DFT (r2SCAN) predicts that an O atom (bonded to 3 In; 3.41 Å from the defect) at an O vacancy (charge +2; the missing O was bonded to 1 In, 1 Ga and 1 Zn; nearest metals Ga at 2.1 Å, In at 2.5 Å, Zn at 2.5 Å, In at 3.3 Å and Ga at 3.4 Å) in reduced-density amorphous InGaZnO4 (ρ = 4.75 g cm⁻³) (remark: not checked against measurements; a learned potential made the glass; without the cell's charged background, about 0.2 eV higher per unit of positive charge; with the core hole its sign may differ) has an initial-state chemical shift of the O 1s binding energy from its mean in the defect-free film of 0.69 eV and an initial-state oxygen 1s core-electron binding energy minus that of the same atom without the defect of 0.42 eV.